When H_i near the a-Al2O3/a-SiO2 interface (z = 2.5 Å into a-Al2O3 (z = 0 at interface 2), nearest bonded atoms 1 O at q = +1 and 2 Al at q = -1) is calculated with TASK (remark: one site in one model; shallow levels aren't counted; its depth differs with its charge), the stable charge state q at EF = EV (amorphous Al2O3) is 1 e and the stable charge state at the CBM of amorphous Al2O3 is -1 e.